Ga₄Sr₃O₉ (P1̄) was studied in r2SCAN meta-GGA, where its high-frequency dielectric constant ε∞ equals 3.13, its lattice contribution to the static dielectric constant equals 6.20, its refractive index n equals 1.77, its linear birefringence equals 0.019, its reflectivity below the band gap equals 0.077 and its clamped-ion polarisability equals 24.0 Å³ per formula unit.

Within r²SCAN and r²SCAN+rVV10, Cs2HgO2 (I4/mmm) is found to have a high-frequency dielectric constant ε∞ of 3.18, a lattice contribution to the static dielectric constant of 4.14, a refractive index n of 1.78, a linear birefringence of 0.231, a reflectivity below the band gap of 0.079 and a clamped-ion polarisability of 13.8 Å³ per formula unit.

Within HSE06 hybrid DFT, NaSr3NbO6 (R-3c) is found to have a high-frequency dielectric constant ε∞ of 3.58, a refractive index n of 1.89, a linear birefringence of 0.045, a reflectivity below the band gap of 0.095 and a clamped-ion polarisability of 17.7 Å³ per formula unit.

MgC2O4·2H2O (Fddd) was studied in HSE06 hybrid DFT, where its high-frequency dielectric constant ε∞ equals 2.22, its refractive index n equals 1.49, its linear birefringence equals 0.189, its reflectivity below the band gap equals 0.039 and its clamped-ion polarisability equals 8.70 Å³ per formula unit.

Within HSE06 hybrid DFT, CrBi₃O₇ (C222₁) is found to have a high-frequency dielectric constant ε∞ of 13.5, a refractive index n of 3.68, a linear birefringence of 0.697, a reflectivity below the band gap of 0.328 and a clamped-ion polarisability of 28.6 Å³ per formula unit.

LaNaP₂O₇ (Pnma) was studied in r2SCAN meta-GGA (remark: has imaginary modes), where its high-frequency dielectric constant ε∞ equals 2.78, its refractive index n equals 1.67, its linear birefringence equals 0.039, its reflectivity below the band gap equals 0.062, its clamped-ion polarisability equals 13.0 Å³ per formula unit and its highest LO frequency of the IR-active modes equals 1232 1/cm.

Nb₂K₄Si₈O₂₃ (P1̄) was studied in HSE06 hybrid DFT, where its high-frequency dielectric constant ε∞ equals 2.56, its refractive index n equals 1.60, its linear birefringence equals 0.023, its reflectivity below the band gap equals 0.053 and its clamped-ion polarisability equals 43.7 Å³ per formula unit.

Within HSE06 hybrid DFT, Na2Mo3Te3O16 (C2) is found to have a high-frequency dielectric constant ε∞ of 3.94, a refractive index n of 1.98, a linear birefringence of 0.106, a reflectivity below the band gap of 0.109 and a clamped-ion polarisability of 39.9 Å³ per formula unit.

Within HSE06 hybrid DFT, RuTi₃O₈ (Immm) is found to have a high-frequency dielectric constant ε∞ of 6.80, a refractive index n of 2.61, a linear birefringence of 0.176, a reflectivity below the band gap of 0.199 and a clamped-ion polarisability of 19.8 Å³ per formula unit.

Within HSE06 hybrid DFT, P2SeO7 (Pa-3) is found to have a high-frequency dielectric constant ε∞ of 3.46, a refractive index n of 1.86, a linear birefringence of 0.000, a reflectivity below the band gap of 0.090 and a clamped-ion polarisability of 14.6 Å³ per formula unit.

Hg₂P₃Cl (C2/c) was studied in HSE06 hybrid DFT, where its high-frequency dielectric constant ε∞ equals 9.02, its refractive index n equals 3.00, its linear birefringence equals 0.214, its reflectivity below the band gap equals 0.250 and its clamped-ion polarisability equals 23.3 Å³ per formula unit.

Within r²SCAN and r²SCAN+rVV10, Sr₃Ge₂As₄ (P2₁/c) is found to have a high-frequency dielectric constant ε∞ of 9.73, a lattice contribution to the static dielectric constant of 6.20, a refractive index n of 3.12, a linear birefringence of 0.270, a reflectivity below the band gap of 0.265 and a clamped-ion polarisability of 43.4 Å³ per formula unit.